formula; symmetry; theory; remark; result
pyrochlore Mn2Hg2SF6; -; r2SCAN+U; -; E(VB) − E(VB−1) in the spin channel of the valence-band maximum 0.26 eV
IrCoFe6; Cmmm; DFT-r2SCAN; -; "imaginary part of the dielectric constant due to interband transitions at 3 eV 17; imaginary part of the dielectric constant due to interband transitions at 5 eV 6.6"
Cs3ZnNO3I4; Pnma; r2SCAN+rVV10; -; "NN N–O separation 1.25 Å; NN Zn–I separation 2.60 Å; NN Cs–O separation 2.99 Å"
α-ErLiO2; -; r2SCAN shifted to the HSE06 gap; 4f levels left out; "E_onset (direct absorption, α = 1/μm) 6.05 eV; theoretical optical absorption onset relative to Eg 0.09 eV; E_onset (direct absorption, α = 10/μm) 6.89 eV; direct optical absorption coefficient α at λ = 589 nm 0.00 per μm; limiting efficiency of a 0.5-micrometre-thick solar cell based on the direct absorption spectrum 0.0 %"
Rh2LiGe; Fm-3m; DFT-r2SCAN; -; "reflectance trough wavelength 410 nm; reflectance at the dip 40 %"
Sn4Pd2La3; C2/m; DFT-r2SCAN; -; "lightness (L*) 75; redness (a*) -1; CIELAB b* 2; CIE 1976 a,b chroma 2"
Zn3Ni2Ca3; Pnma; DFT-r2SCAN; -; "Bader volume averaged over Ca sites 15.0 Å^3; Bader volume averaged over Ni sites 22.2 Å^3; Bader volume averaged over Zn sites 24.3 Å^3"
Pt6SrP2; Pa-3; DFT-r2SCAN; -; DOS(EF) (with SOC) 0.34 per eV per atom
Mo2NbTi; P4/mmm; DFT-r2SCAN; -; worst-axis ρ0λ 5.01 ×10⁻¹⁶ Ω m²
InLaCl4; Pnma; r2SCAN+rVV10; -; "electron occupation of the 5d subshell per lanthanum atom 1.5; electron occupation of the 4f subshell per lanthanum atom 0.2; centre of gravity of the occupied La 4f states with respect to the top of the valence band -3.00 eV; electron occupation of the 5s subshell per indium atom 1.9; centre of gravity of the occupied In 5s states with respect to the top of the valence band -2.07 eV; electron occupation of the 5p subshell per indium atom 0.7"
Sc2Ba3O5I2; I4/mmm; r2SCAN+rVV10; -; "energy above the convex hull 8 meV/atom; crystal binding energy relative to isolated atoms 5.87 eV atom⁻¹; density 5.48 g/cc; heat of formation with spin-orbit effects included -3.173 eV atom⁻¹"
NiHfSc; Pnma; DFT-r2SCAN; -; "small-sphere absorption in water over the 400–700 nm range 13 μm²/μm³; small-sphere absorption in water over the 700–1350 nm range 5.2 μm²/μm³"